Calculated properties

- amorphous-phase InGaZnO<sub>4</sub>, In atom (bonded to 5 O; 3.41 Å from the defect) at interstitial H (charge +1; as a hydroxyl; nearest metals In at 2.6 Å, In at 2.6 Å, In at 2.8 Å, Ga at 3.3 Å and In at 3.3 Å): DFT (r2SCAN) (remark: such values missed their lab check, which had only other elements; a learned potential made the glass) ¹¹⁵In quadrupolar coupling constant C_Q -131 MHz, electric-field-gradient (EFG) asymmetry η 0.13